Calculated properties

formula; case; method; remark; log10 of the net turnover frequency in s⁻¹ at 150 °C, neglecting competing reactions; log10 of the net turnover frequency in s⁻¹ at 250 °C, neglecting competing reactions; log10 of the net turnover frequency in s⁻¹ at 350 °C, neglecting competing reactions
a-HfO₂ (6.7 OH/nm²); "reaction [C2H5O]* + Hf(MeCp)2Me(OMe) → Me* + [C2H5O]Hf(MeCp)2(OMe) (Hf(MeCp)2Me(OMe) = methoxo(methyl)bis(methylcyclopentadienyl)hafnium) at a full inhibitor layer of ethanol (bound by EtOH + OH* → C2H5O* + H2O; 5.9 per nm²), less one molecule per cell,, 1.19 nm² surface unit cell, gas-phase pressure of 10 Pa"; transition-state theory on rev-vdW-DF2//r²SCAN+rVV10; "not checked against measurements; from a constrained structure, not a true saddle; one patch of a glass that a learned potential made; with estimated vibrations"; -31.2; -26.1; -22.5